| crystal | symmetry | system | method | remark | result |
|---|---|---|---|---|---|
| Mg3(BO3)2 | Pnnm | interstitial H, in the growth that favours it most | r2SCAN with HSE06 band edges | - | formation energy (EF = Eg/2) 2.00 eV |
| magnesium scandium gallium oxide (MgScGaO4) | Imma | Zn replacing Sc (Zn(Sc)) | r2SCAN with HSE06 band edges | further charges may be stable | trap level Et − Ev (0/−) 1.53 eV; trap depth Ec − Et (0/−) 3.25 eV |
| strontium tin sulfide (Sr3Sn5S12) | Ia-3d | neutral Sn vacancy (V(Sn)), Wyckoff 16a, (x, y, z) = (0, 0, 0), Sn-rich chemical potentials | r2SCAN+rVV10 | - | defect formation energy (no ionic relaxation) 3.13 eV; total magnetic moment change ΔM 0.0 μ_B |
| magnesium tungsten oxide (Mg3WO6) | R-3 | (01-12) face, MgO2-terminated, with Mg beneath | r²SCAN | - | Δz of surface Mg (positive away from the slab center) -0.38 angstrom; Δz of surface O (positive away from the slab center) -0.08 angstrom |
| D022 NbAl3 | I4/mmm | neutral Al vacancy, site 2b at 0 0 0.5, Al-rich | r²SCAN | - | defect formation energy (no ionic relaxation) 2.67 eV; total magnetic moment change ΔM 0.0 μ_B |
| Cs2Te2 | Pbam | Sb on Te's site, in the growth that favours it most | r2SCAN+rVV10 with HSE06 band edges | - | formation energy (EF = Eg/2) 0.88 eV |
| barium zirconium borate (BaZr(BO3)2) | R-3 | K replacing Ba (K(Ba)) | r2SCAN with HSE06 band edges | further charges may be stable | luminescence band width at 300 K for capture of an electron by the defect with charge 0 0.80 eV |
| LiCl·H2O | Cmcm | N replacing O (N(O)) | DD-RSH-CAM | further charges may be stable | trap level Et − Ev (3+/+) 1.74 eV; trap depth Ec − Et (3+/+) 7.50 eV; trap level Et − Ev (+/0) 3.67 eV; trap depth Ec − Et (+/0) 5.58 eV; trap level Et − Ev (0/−) 4.90 eV; trap depth Ec − Et (0/−) 4.34 eV |
| NH4Sn(SO4)F | P21/c | (010) surface, ending in H over N | r2SCAN+rVV10 | - | Δz of surface H (positive away from the slab center) -0.14 angstrom |
| scheelite-type strontium chromate(VI) | - | La replacing Sr (La(Sr)) | r2SCAN with HSE06 band edges | further charges may be stable | PL FWHM (300 K, hole capture, initial charge 0) 0.65 eV |
| Cu2Ga2Se3S | C2 | Cu vacancy (V(Cu)) | DD-RSH-CAM | - | trap level Et − Ev (0/−) 0.05 eV; trap depth Ec − Et (0/−) 2.03 eV |
| brucite Mg(OH)2 | P-3m1 | neutral O vacancy, O-rich | r2SCAN+rVV10 | - | defect formation energy 4.28 eV |
| Ruddlesden-Popper Sr2TiO4 | I4/mmm | Ti on Sr's site, in the growth that favours it most | r2SCAN with HSE06 band edges | further charges may be stable | formation energy (charge +2, Fermi level at VBM) -4.88 eV; formation energy (charge +1, Fermi level at VBM) -1.50 eV |
| zinc indium gallium oxide (Zn2InGaO5) | P6_3/mmc | (11-20) face, Zn2InGaO5-terminated, with Zn2InGaO5 beneath, from the bulk band edges | r²SCAN | - | electron affinity 4.43 eV |
| chalcopyrite CuBSe2 | - | Br replacing Se (Br(Se)), at the allowed chemical potentials that minimize its formation energy | r2SCAN with HSE06 band edges | - | formation energy (EF = Eg/2) 2.47 eV |
| anatase titanium(IV) oxide | - | interstitial F (F(i)) diffusion, q = +1 | RPA+ on r2SCAN's orbitals | At the highest saddle the closed shell isn't the lowest electronic state; this method missed its lab check | activation energy for migration in the (0 0 1) plane 2.60 eV |